Computed values

crystal  system  functional  remark  result
bare TiN(100)  reaction [CHO2]* + Mo(CO)6 → [CHO2]Mo(CO)5* + CO at a full inhibitor layer of HCOOH (bound by HCOOH → CHO2* + ½ H2; 5.6 per nm²), less one molecule per cell,, 1.78 nm² cell  optB88-vdW//r²SCAN+rVV10  not checked against measurements; from a constrained structure, not a true saddle  apparent activation energy relative to the separated reactants 0.63 eV
amorphous HfO2 with 6.7 OH per nm²  reaction O-H* + GaMe3 → O-GaMe2* + CH4 (GaMe3 = trimethylgallium) at a full inhibitor layer of butanethiol (bound by BuSH + OH* → C4H9S* + H2O; 3.3 per nm²), less one molecule per cell,, 1.19 nm² cell, gas at 10 Pa  transition-state theory on rev-vdW-DF2//r²SCAN+rVV10  not checked against measurements; one patch of a glass that a learned potential made; with estimated vibrations  log₁₀ of the net reaction rate per surface site (s⁻¹) at 150 °C, side reactions ignored -2.3; log₁₀ of the net reaction rate per surface site (s⁻¹) at 250 °C, side reactions ignored -2.3; log₁₀ of the net reaction rate per surface site (s⁻¹) at 350 °C, side reactions ignored -2.2
bare Cu(100)  reaction Hf(NMe2)4 → C8H23HfN4* + H* (by C-H scission; Hf(NMe2)4 = tetrakis(dimethylamido)hafnium) at a full inhibitor layer of butanethiol (bound by BuSH → C4H9S* + ½ H2; 5.9 per nm²), less one molecule per cell,, 1.01 nm² cell  r²SCAN+rVV10  not checked against measurements; a higher saddle may lie on the way; the reference layer relaxed to a lower form  apparent activation energy relative to the separated reactants 2.41 eV; activation barrier from the adsorbed state 3.09 eV
clean (110) surface of tungsten  reaction C2H5S* → C2H5* + S* at a full inhibitor layer of diethyl disulfide (bound by Et2S2 → 2 C2H5S*; 2.7 per nm²), surface cell area 1.48 nm²  transition-state theory on r²SCAN+rVV10  this method missed its lab check on layers' densities and losses; the loss may only thin the layer; the product can fall back, so it assumes a further step that takes 1 s; the products may lie far above their lowest places; with estimated vibrations  log₁₀ of the net reaction rate per surface site (s⁻¹) at 150 °C, side reactions ignored 10.1; log₁₀ of the net reaction rate per surface site (s⁻¹) at 250 °C, side reactions ignored 8.2; log₁₀ of the net reaction rate per surface site (s⁻¹) at 350 °C, side reactions ignored 6.9; log₁₀ of the net reaction rate per surface site (s⁻¹) at 450 °C, side reactions ignored 5.9